Simulation summary

| compound | symmetry | case | theory | vacuum work function [eV] |
|---|---|---|---|---|
| hexagonal trisodium bismuthide (0001) | No. 194 | film thickness 14.0 Å | GGA-PBEsol | 3.76 |
| CdIn2 (001) | No. 12 | film thickness 15.2 Å | GGA-PBEsol | 3.94 |